Q: What does LDA on r2SCAN+rVV10 geometries give for a freestanding Hf<sub>0.5</sub>Zr<sub>0.5</sub>O<sub>2</sub> membrane with (001) faces and 6 cation layers, derived from the monoclinic P21/c polymorph (Hf and Zr in alternate planes, 2×1 cell, bare, doped with 1 Y for Hf and 1 interstitial H per 53 Å² cell, dopants in the middle layers) (remark: not checked against measurements)?
A: The E<sub>sol</sub> (bixbyite Y<sub>2</sub>O<sub>3</sub> and H<sub>2</sub>O consumed, monoclinic HfO<sub>2</sub> released) is -0.288 eV per Y.